transition-state theory with Eckart tunneling on ωB97M-V//ωB97X-D3(BJ) gives the gas-phase ligand exchange MoCp2Cl2 + AlH3 → MoHCpCl2 + AlH2Cp (remark: not checked against measurements; a lower saddle may exist; needs a change of spin, so may be far slower; another path, which needs no crossing of spins, may set the rate) a base-10 logarithm of the bimolecular rate constant in cm³ molecule⁻¹ s⁻¹ for the triplet path at 100 °C in the high-pressure limit of -17.0, a base-10 logarithm of the bimolecular rate constant in cm³ molecule⁻¹ s⁻¹ for the triplet path at 200 °C in the high-pressure limit of -16.3, a base-10 logarithm of the bimolecular rate constant in cm³ molecule⁻¹ s⁻¹ for the triplet path at 300 °C in the high-pressure limit of -15.8 and a base-10 logarithm of the bimolecular rate constant in cm³ molecule⁻¹ s⁻¹ for the triplet path at 400 °C in the high-pressure limit of -15.5.
transition-state theory with Eckart tunneling on r2SCAN-D4//ωB97X-D3(BJ) gives the gas-phase reaction Ru(acac)2(CO) + SiH3NHSiH3 → RuH(N(SiH3)2)(acac)2(CO) (second reactant: a molecular model of an imide bridge; surface modeled: silicon nitride; acac: acetylacetonate) (remark: not checked against measurements) a log10 rate constant (cm3 molecule-1 s-1, 100 °C, high-P limit) of -28.5, a log10 rate constant (cm3 molecule-1 s-1, 200 °C, high-P limit) of -25.9, a log10 rate constant (cm3 molecule-1 s-1, 300 °C, high-P limit) of -24.2 and a log10 rate constant (cm3 molecule-1 s-1, 400 °C, high-P limit) of -22.9.